Simulation summary

A neutral germanium vacancy (V_Ge) (next to 5 Ge, 1 Nb and 4 Ti) in NbTi3Ge8 in C222 (24 atoms per supercell) was studied in r2SCAN+SOC, where its density of states within about 0.4 eV of the Fermi level equals 0.438 states/eV per atom.